Calculated properties

Compound	Case	Theory	Remark	P_ion (formal charges) [μC/cm²]
Ruddlesden-Popper Sr4Ti3O10 supercell (2 f.u.) containing 1 La on the Sr sublattice and 1 Sc on the Ti sublattice	lowest arrangement found, stress-free, space group P1, the ideal Ruddlesden-Popper cell's axes a ≤ b	LDA	not checked against measurements; the Ruddlesden-Popper cell can't hold tilts that may lower it; the cell is polar, so this may be a frozen ferroelectric's response; includes local shifts around the defects	4.7
perovskite BaTiO3 with 2 N for O and 1 O vacancy in 8 formula units	lowest arrangement found, stress-free, space group P1, pseudocubic axes a ≤ b ≤ c	LDA	not checked against measurements; the cell is polar, so this may be a frozen ferroelectric's response; includes local shifts around the defects	14.3
BaTiO3 (perovskite, 8 f.u.) with 1 Mg-for-Ti and 1 W-for-Ti substitutions	lowest arrangement found, stress-free, space group Cm, pseudocubic axes a ≤ b ≤ c	PBEsol	not checked against measurements; the cell is polar, so this may be a frozen ferroelectric's response; includes local shifts around the defects	16.4
8-formula-unit SrTiO3 perovskite supercell with 3 Nd substituted for Sr and 3 Al for Ti	one quasi-random cell, stress-free, space group P1, pseudocubic axes a ≤ b ≤ c	PBEsol	not checked against measurements; the cell is polar, so this may be a frozen ferroelectric's response; omits the quantum motion that keeps real SrTiO3 non-polar; includes local shifts around the defects	3.0
perovskite SrTiO3 with 2 Pb for Sr in 8 formula units	one quasi-random cell, stress-free, space group Pm, pseudocubic axes a ≤ b ≤ c	PBEsol	not checked against measurements; the cell is polar, so this may be a frozen ferroelectric's response; its symmetry isn't settled; omits the quantum motion that keeps real SrTiO3 non-polar; includes local shifts around the defects	21.7
BaTiO3 perovskite, 2 Ba replaced by K and 2 Ti replaced by Nb, 8 formula units	one quasi-random cell, stress-free, space group Cm, pseudocubic axes a ≤ b ≤ c	r²SCAN+rVV10	not checked against measurements; the cell is polar, so this may be a frozen ferroelectric's response; includes local shifts around the defects	19.8
anatase TiO2 with 1 Ti replaced by C in a supercell of 16 formula units	stress-free, space group P1, the ideal anatase cell's axes a ≤ b	LDA	not checked against measurements; the cell is polar, so this may be a frozen ferroelectric's response; includes local shifts around the defects	16.8
Sc-doped SrZrO3 perovskite with 1 Sc on Zr sites and 1 interstitial hydrogen per 8 f.u.	lowest arrangement found, stress-free, space group P1, pseudocubic axes a ≤ b ≤ c	r²SCAN+rVV10	not checked against measurements; the cell is polar, so this may be a frozen ferroelectric's response; includes local shifts around the defects	1.8